First-principles data

Ni at the Σ19 (116)[1-10] symmetric tilt grain boundary in bcc Mo, substituting for Mo, 3.27 solute atoms per nm² | PBEsol + Landauer transport (remark: the same calculation in r2SCAN missed its lab check on pure metals' clean boundaries; may not be converged) | additional specific resistance due to the solute: -0.107 fΩ m² | specific resistance: 0.712 fΩ m² | ⟨R⟩, average electron reflection probability: 47.6 % | ballistic Landauer conductance per unit area: 0.6678 ×10¹⁵ S/m²
O at the Σ27 (115)[1-10] symmetric tilt grain boundary in fcc Cu, interstitial site, solute coverage 3.01 atoms/nm² | PBEsol + Landauer transport (remark: the same calculation in r2SCAN missed its lab check on pure metals' clean boundaries; may depend on the cell's size; may not be converged) | additional specific resistance due to the solute: 0.236 fΩ m² | specific resistance: 0.357 fΩ m² | ⟨R⟩, average electron reflection probability: 28.8 % | ballistic Landauer conductance per unit area: 0.8062 ×10¹⁵ S/m²
N at the (112̄3)[11̄00] symmetric tilt boundary in hexagonal close-packed Ru, interstitial site, solute coverage 3.63 atoms/nm² | LAK + Landauer transport (remark: the same calculation in r2SCAN missed its lab check on pure metals' clean boundaries; may not be converged) | additional specific resistance due to the solute: -0.020 fΩ m² | specific resistance: 0.637 fΩ m² | ⟨R⟩, average electron reflection probability: 52.7 % | ballistic Landauer conductance per unit area: 0.8270 ×10¹⁵ S/m²
Mg substituting for Al at the Σ3 (112)[11̄0] symmetric tilt grain boundary in CsCl-type NiAl, solute concentration per unit boundary area: 2.49 nm⁻² | LAK + Landauer transport (remark: the same calculation in r2SCAN missed its lab check on pure metals' clean boundaries; may not be converged) | additional specific resistance due to the solute: 0.028 fΩ m² | specific resistance: 0.334 fΩ m² | ⟨R⟩, average electron reflection probability: 25.9 % | ballistic Landauer conductance per unit area: 0.7749 ×10¹⁵ S/m²